DFT results

At the r²SCAN level, a Σ5(310) grain boundary in Mo with S in hole 1 and P in hole 2 shows an excess volume of 1.72 Å and a specific resistance of 1.601 fΩ m².

At the r²SCAN level, a Σ9(114) grain boundary in Cu with C in hole 1 and O in hole 2 and O in hole 3 and C for its roomy atom shows an excess volume of 1.51 Å and a specific resistance of 2.177 fΩ m².

According to r²SCAN, a Σ13(510) grain boundary in Cu with C for its tight atom has an excess volume of 0.400 Å and a specific resistance of 0.386 fΩ m².

At the r²SCAN level, a Σ3 (110) twist grain boundary in Mo with C at interstitial site 1 shows an excess volume of 0.247 Å and a specific resistance of 1.347 fΩ m².